First-principles data

ωB97X-D3(BJ) gives gaseous Hf(OMe)3(OSiMe3)⁺ (doublet, cation of: trimethoxo(trimethylsiloxo)hafnium) a stockholder (Hirshfeld) charge on Hf of 0.93 e, a q_min (Hirshfeld, one OMe ligand) of -0.17 e, a maximum Hirshfeld charge among the OMe ligands of -0.15 e, a net Hirshfeld charge on the Me3SiO ligand of 0.54 e, a Hirshfeld spin density on Hf of 0.00 and an integrated Hirshfeld spin density on each methoxo ligand of 0.